DFT results

At the DFT (r2SCAN) level, Al4La3Si2 in C2/m shows a ΔHf of -0.7 eV atom⁻¹. At the DFT (r2SCAN) level, AuMg11Sr in C2/m shows an average net Bader charge per Sr atom of 1.26 e and an average net Bader charge per Au atom of -5.16 e. According to DFT (r2SCAN), Sn2In5Ca4 in P2/m has a L* (CIELAB colour) of 85, a CIELAB a* of 0.00, a b* (CIELAB color) of 3 and a colour coordinate C* (CIELAB) of 3. At the DFT (r2SCAN) level, Ru3MgLa2Sr2O12 in P1 shows an elastic constant C24 of 2.6 GPa, an elastic constant C25 of 2.3 GPa, an elastic constant C26 of 0.0 GPa, an elastic constant C34 of -1.8 GPa, an elastic constant C35 of 3.1 GPa and an elastic constant C36 of -0.6 GPa.